Computed values

* tungsten molybdenum selenide (WMoSe4) [Pmma, #51], ultrathin sheet, 1-layer-thick film: PBE+D3(BJ) average nearest-neighbor distance ⟨d_NN⟩ 2.532 Å, thickness between the outermost atoms 3.360 Å, a-axis lattice constant 3.284 Å, b-axis lattice constant 5.690 Å
* Mn-Fe-Co compound MnFeCo [P3m1, #156]: MEAM (force field) modulus of rigidity (Hill average) 55.68 GPa, VRH-averaged elastic modulus E 151.1 GPa, second-order elastic constant C11 264.7 GPa, second-order elastic constant C12 132.8 GPa, second-order elastic constant C13 122.2 GPa, second-order elastic constant C33 293.4 GPa
* Ru-Ni-Al compound RuNiAl2 [Fm-3m, #225], neutral antisite aluminum on the ruthenium sublattice, cell size N_atoms = 32: DFT (PBEsol) mean outward relaxation of the nearest neighbours around the defect 0.070 Å, displacement d_max of the most displaced host atom 0.070 Å
* SnGeSeTe [Pm], sheet, 1 layer: DFT-LDA (remark: doubtful) E_vac − E_VBM 4.40 eV
* vanadium chromium silicide (V3Cr3Si2) [R32, #155]: DFT (PBEsol) mean atomic volume 11.8 Å³/atom
* alpha-Pt2Si(101) slab, t_film = 9.8 Å: DFT (PBEsol) E_surf 1.53 J m⁻²
* Mg3ZnO4 [C2/m], Ga substituting for Zn, 1 in 4: DFT (PBE) theoretical largest gap near E_F 2.616 eV, theoretical highest occupied to lowest unoccupied eigenvalue gap 0.000 eV
* niobium phosphide (NbP) [I4_1md, #109]: MACE-MPA-0 (machine-learned potential) E_f -0.98 eV/atom
* hafnium zirconium tin sulfide (HfZr2SnS8) [Cm, #8]: r2SCAN+D3(BJ) E_f -1.52 eV/atom
* TiNb3C2N2 [P-6m2], (11-20) surface, 7.6 Å film: PET-OMat-S (machine-learned potential) E_surf 2.62 J m⁻²
* scandium aluminum nitride (Sc3Al2N5) [Immm, #71]: r2SCAN meta-GGA theoretical smallest direct gap 1.545 eV
* Ir-Co-Al compound Ir5CoAl6 [Cmmm, #65], neutral antisite aluminum on the iridium sublattice (site 3 of 3), cell size N_atoms = 36: DFT (PBE) density of electronic states g(E) within roughly 0.4 eV on either side of the Fermi level 0.302 states/eV per atom, spin polarization P close to the Fermi level 16.09 %, M_tot per cell 1.606 μB, maximum spin magnetic moment on a single atom 0.698 μB
* HfGa2-type Al2Ti, lead on the aluminum site (next to 6 Al and 6 Ti), sublattice concentration 1/16: PET-OMat-S (machine-learned potential) energy of substitution 1.74 eV
* GeSiO4(100) slab [Cmmm, #65], t_film = 12.3 Å: DFT (PBE) E_vac − E_VBM 8.01 eV
* tungsten molybdenum silicide (WMoSi4) [C2/m, #12], (100)-oriented surface, t_film = 7.9 Å: DFT (PBEsol) density of electronic states g(E) within roughly 0.2 eV on either side of the Fermi level 0.555 states/eV per atom
* Mg6CdFeO8 [P4/mmm], neutral Fe-on-Mg antisite (site 3 of 3), 32-atom cell: DFT (PBEsol) density of electronic states g(E) within roughly 0.4 eV on either side of the Fermi level 0.193 states/eV per atom, spin polarization P close to the Fermi level -95.37 %, M_tot per cell 12.02 μB, maximum spin magnetic moment on a single atom 3.635 μB